compound  system  theory  remark  segregation energy ΔE_seg from a bulk Mo substitutional site (negative if bound) [eV]
Pd at the Σ19 symmetric tilt grain boundary of bcc Mo with boundary plane (116) and tilt axis [1-10]  on the Mo site under the strongest compression, 1 solute/0.61 nm²  DFT (r2SCAN)  this method missed its lab check  -1.16